First-principles data

r²SCAN+rVV10 run on Na2CuAuBr6 (space group P1) finished: zz component of the Cu electric-field-gradient tensor in its principal axis system = -3.94 ×10²¹ V/m², EFG asymmetry parameter η at the Cu site = 0.63, Cu NQCC (absolute value) = 21.0 MHz, highest-frequency Cu NQR line = 11.2 MHz
DFT (r2SCAN) run on Sc5NS4 (space group I4/m) finished: zz component of the N electric-field-gradient tensor in its principal axis system = 2.66 ×10²¹ V/m², EFG asymmetry parameter η at the N site = 0.00, N NQCC (absolute value) = 1.32 MHz, highest-frequency N NQR line = 0.987 MHz, zz component of the S electric-field-gradient tensor in its principal axis system = 1.16 ×10²¹ V/m², EFG asymmetry parameter η at the S site = 0.55
r²SCAN+rVV10 run on CsGa2Bi2 (space group I4/mmm) finished: zz component of the Cs electric-field-gradient tensor in its principal axis system = -1.96 ×10²¹ V/m², EFG asymmetry parameter η at the Cs site = 0.00, Cs NQCC (absolute value) = 0.162 MHz, highest-frequency Cs NQR line = 0.035 MHz, zz component of the Ga electric-field-gradient tensor in its principal axis system = -2.07 ×10²¹ V/m², EFG asymmetry parameter η at the Ga site = 0.00
r²SCAN+rVV10 run on Sr12As5N2 (space group C2/m) finished: zz component of the N electric-field-gradient tensor in its principal axis system = -0.70 ×10²¹ V/m², EFG asymmetry parameter η at the N site = 0.63, N NQCC (absolute value) = 0.347 MHz, highest-frequency N NQR line = 0.315 MHz
r²SCAN+U+rVV10 run on Fe(CO3)2 (space group P-3) finished: zz component of the Fe electric-field-gradient tensor in its principal axis system = 0.61 ×10²¹ V/m², EFG asymmetry parameter η at the Fe site = 0.11, zz component of the C electric-field-gradient tensor in its principal axis system = 2.81 ×10²¹ V/m², EFG asymmetry parameter η at the C site = 0.00, zz component of the O electric-field-gradient tensor in its principal axis system = 10.2 ×10²¹ V/m², EFG asymmetry parameter η at the O site = 0.34
DFT (r2SCAN) run on Y4Ta2Ga3C3 (space group C2/c) finished: zz component of the Ta electric-field-gradient tensor in its principal axis system = 10.7 ×10²¹ V/m², EFG asymmetry parameter η at the Ta site = 0.20, Ta NQCC (absolute value) = 820 MHz, highest-frequency Ta NQR line = 175 MHz
DFT (r2SCAN) run on BiAlO3 (space group Pcca) finished: zz component of the Bi electric-field-gradient tensor in its principal axis system = -51.2 ×10²¹ V/m², EFG asymmetry parameter η at the Bi site = 0.09, Bi NQCC (absolute value) = 522 MHz, highest-frequency Bi NQR line = 87.0 MHz, zz component of the Al electric-field-gradient tensor in its principal axis system = -1.39 ×10²¹ V/m², EFG asymmetry parameter η at the Al site = 0.19
r²SCAN+U run on FeTiRuO6 (space group P-31c) finished: zz component of the Ru electric-field-gradient tensor in its principal axis system = 0.45 ×10²¹ V/m², EFG asymmetry parameter η at the Ru site = 0.00, Ru NQCC (absolute value) = 5.06 MHz, highest-frequency Ru NQR line = 1.52 MHz, zz component of the O electric-field-gradient tensor in its principal axis system = 6.44 ×10²¹ V/m², EFG asymmetry parameter η at the O site = 0.74
DFT (r2SCAN) run on Sr2Pd4Ga3Bi (space group P-4m2) finished: zz component of the Sr electric-field-gradient tensor in its principal axis system = -1.65 ×10²¹ V/m², EFG asymmetry parameter η at the Sr site = 0.79, Sr NQCC (absolute value) = 12.2 MHz, highest-frequency Sr NQR line = 1.92 MHz, zz component of the Bi electric-field-gradient tensor in its principal axis system = -36.8 ×10²¹ V/m², EFG asymmetry parameter η at the Bi site = 0.00
DFT (r2SCAN) run on CsNa2NbO4 (space group I-42m) finished: zz component of the O electric-field-gradient tensor in its principal axis system = -1.16 ×10²¹ V/m², EFG asymmetry parameter η at the O site = 0.50, O NQCC (absolute value) = 0.720 MHz, highest-frequency O NQR line = 0.207 MHz
DFT (r2SCAN) run on Rh2MnAl (space group P4/mmm) finished: zz component of the Rh electric-field-gradient tensor in its principal axis system = 0.63 ×10²¹ V/m², EFG asymmetry parameter η at the Rh site = 0.26, zz component of the Mn electric-field-gradient tensor in its principal axis system = 0.56 ×10²¹ V/m², EFG asymmetry parameter η at the Mn site = 0.34, Mn NQCC (absolute value) = 4.47 MHz, highest-frequency Mn NQR line = 1.31 MHz
DFT (r2SCAN) run on LaYRu2Zn (space group Imm2) finished: zz component of the La electric-field-gradient tensor in its principal axis system = 5.65 ×10²¹ V/m², EFG asymmetry parameter η at the La site = 0.73, La NQCC (absolute value) = 28.2 MHz, highest-frequency La NQR line = 5.69 MHz, zz component of the Y electric-field-gradient tensor in its principal axis system = 6.45 ×10²¹ V/m², EFG asymmetry parameter η at the Y site = 0.87
DFT (r2SCAN) run on HoPdZn (space group P-62m) finished: zz component of the Zn electric-field-gradient tensor in its principal axis system = 1.09 ×10²¹ V/m², EFG asymmetry parameter η at the Zn site = 0.92, Zn NQCC (absolute value) = 3.20 MHz, highest-frequency Zn NQR line = 0.858 MHz
DFT (r2SCAN) run on Ca2LaAu2 (space group P4/mbm) finished: zz component of the Ca electric-field-gradient tensor in its principal axis system = 1.84 ×10²¹ V/m², EFG asymmetry parameter η at the Ca site = 0.59, Ca NQCC (absolute value) = 1.81 MHz, highest-frequency Ca NQR line = 0.374 MHz, zz component of the La electric-field-gradient tensor in its principal axis system = 5.31 ×10²¹ V/m², EFG asymmetry parameter η at the La site = 0.00
r²SCAN+rVV10 run on RbTl2Sn2I7 (space group Imm2) finished: zz component of the Rb electric-field-gradient tensor in its principal axis system = -1.54 ×10²¹ V/m², EFG asymmetry parameter η at the Rb site = 0.44, Rb NQCC (absolute value) = 4.96 MHz, highest-frequency Rb NQR line = 2.56 MHz, zz component of the Tl electric-field-gradient tensor in its principal axis system = 4.85 ×10²¹ V/m², EFG asymmetry parameter η at the Tl site = 0.80
DFT (r2SCAN) run on Ti4TaMn5 (space group P4/mmm) finished: zz component of the Ta electric-field-gradient tensor in its principal axis system = -0.84 ×10²¹ V/m², EFG asymmetry parameter η at the Ta site = 0.00, Ta NQCC (absolute value) = 64.1 MHz, highest-frequency Ta NQR line = 13.7 MHz